[PBEsol] amorphous InGaZnO₄ surface carrying 6.9 × 10¹⁴ OH/cm², band of the Hf-O stretch of O bonded to Hf and two Zn (mixed with the symmetric Zn-O stretch of O bonded to Hf and two Zn; one mode per cell) at the reacting site before the step O-H* + O-HfCl3* → (O)2HfCl2* + HCl (earlier: HfCl4 binds at O-H and loses Cl as HCl), cell area 1.2 nm² (remark: one small patch, and a learned potential made the glass): mean length of the stretching bonds = 1.932 Å
[PBEsol] amorphous SiO2 with 4.1 OH per nm², band of the O-H stretch of hydrogen-bonded OH bonded to Si (the 3rd highest in wavenumber of 3 such; one mode per cell) at the reacting site after the step O-H* + SiMe3(OMe) → O-SiMe2(OMe)* + CH4, 1.5 nm² cell (remark: one small patch, and a learned potential made the glass; the product may have lower forms): mean length of the stretching bonds = 1.017 Å